HSE12s gives ordered InP0.375Sb0.625 (P3m1) a theoretical bandgap of 0.00 eV.
PBEsol+SOC gives W2FeB2 (P4/mbm) a total magnetic moment per atom of 0.33 Bohr magnetons per atom.